PET-OMAD-S (machine-learned potential) run on Ta2TiN3(001) (I4/mmm), 6.5 Å film finished: surface energy γ = 1.01 J/m^2
PET-MAD-S 1.6+D3(BJ) (machine-learned potential) run on KF (potassium fluoride) (Fm-3m), (001) surface plane, 13.6 Å film finished: surface energy γ = 0.34 J/m^2
DFT-LDA run on orthorhombic tridymite (silica) (C222_1), (110) surface plane, 13.2 Å film (remark: doubtful: it includes the strain energy of another functional's geometry) finished: surface energy γ = 1.92 J/m^2; vs measured: SiO2 (phase not stated): mean surface energy 0.2577 J/m² (powder, filler surface in air, sum of dispersion and polar components, gravimetric wetting measurement)
GGA-PBE run on ZnSiN2 (zinc silicon nitride) (R3m), (11-20) surface plane, 9.2 Å film (remark: doubtful: it includes the strain energy of another functional's geometry) finished: surface energy γ = 0.91 J/m^2
EAM (force field) run on L11 PtPd (R-3m), (11-20) surface, 9.8 Å film finished: surface energy γ = 2.21 J/m^2
SevenNet-l3i5 (machine-learned potential) run on NiCoHfSi2(100) (I-4m2), 5.5 Å film (remark: doubtful: the cell's symmetry or starting geometry may have kept it from a lower structure) finished: surface energy γ = 1.93 J/m^2
PET-MAD-S 1.6+D3(BJ) (machine-learned potential) run on AlIn2AsSb2(11-20) (P3m1), 9.0 Å film finished: surface energy γ = 0.64 J/m^2
GGA-PBE run on AlGaN2(11-20) (P3m1), 7.9 Å film finished: surface energy γ = 1.91 J/m^2
PET-MAD-S 1.6 (machine-learned potential) run on tellurium-I(0001), 9.9 Å film finished: surface energy γ = 0.43 J/m^2
r²SCAN run on Ag2PdSn (P3m1), (11-20) surface, 9.2 Å film (remark: doubtful: it includes the strain energy of another functional's geometry) finished: surface energy γ = 0.65 J/m^2
PBE+D3 run on Bi2O2Se (bismuth oxyselenide) (I4/mmm), (101) surface plane, 11.1 Å film (remark: doubtful: it includes the strain energy of another functional's geometry) finished: surface energy γ = 0.60 J/m^2
r²SCAN run on CdGeO3 (R-3c), (11-20) surface, 10.6 Å film (remark: doubtful: the cells may differ in a second way, such as a distortion that only some of them made, so their differences needn't come from the stated change) finished: surface energy γ = 1.01 J/m^2
SevenNet-0 (machine-learned potential) run on CoFe3(010) (Cmmm), 4.0 Å film finished: surface energy γ = 1.59 J/m^2
SevenNet-0 (machine-learned potential) run on W2MoSi6 (Immm), (001) surface, 9.7 Å film finished: surface energy γ = 1.94 J/m^2
GGA-PBE run on TaNbP2 (P-6m2), (11-20) surface, 8.3 Å film finished: surface energy γ = 2.42 J/m^2
MACE-MPA-0 (machine-learned potential) run on RuO2 (P42/mnm), (001) surface, 4.7 Å film finished: surface energy γ = 1.74 J/m^2
GGA-PBEsol run on B1 tantalum carbide(001), 6.7 Å film (remark: doubtful: it includes the strain energy of another functional's geometry) finished: surface energy γ = 1.83 J/m^2; vs measured: TaC (phase not stated): mean surface energy 1.29 J/m² (1373 K)
r²SCAN run on Co2CaP2(100) (I4/mmm), 7.6 Å film (remark: doubtful: it includes the strain energy of another functional's geometry) finished: surface energy γ = 1.49 J/m^2
GGA-PBEsol run on wolframite-type ScTaO4 (P2/c), (001) surface, 7.7 Å film (remark: doubtful: it includes the strain energy of another functional's geometry) finished: surface energy γ = 1.60 J/m^2
GGA-PBE run on VTa2C3(010) (C2/c), 13.9 Å film (remark: doubtful: it includes the strain energy of another functional's geometry) finished: surface energy γ = 3.15 J/m^2
AM05 run on NbCuO3(100) (C2/m), 10.2 Å film finished: surface energy γ = 0.42 J/m^2
r2SCAN+rVV10 run on TiCr2S4(001) (C2/m), 10.6 Å film (remark: doubtful: it includes the strain energy of another functional's geometry) finished: surface energy γ = 1.42 J/m^2
PET-MAD-S 1.6 (machine-learned potential) run on Nb (Im-3m), (001) surface, 6.6 Å film finished: surface energy γ = 2.63 J/m^2; vs measured: Nb (Im-3m): mean surface energy 2.1 J/m² (high temperature, near melting point)
r²SCAN run on AlGaInP3(110) (C222_1), 15.9 Å film finished: surface energy γ = 1.45 J/m^2